First-principles data

We ran r²SCAN with HSE06 band edges on TiIr3 on c-BN(110) (remark: this method failed its lab check) and found that its n-type Schottky barrier is 3.22 eV and its p-type Schottky barrier is 2.56 eV. We ran r²SCAN with HSE06 band edges on NiB on Si(111) (remark: this method failed its lab check) and found that its n-type Schottky barrier is 0.58 eV and its p-type Schottky barrier is 0.54 eV.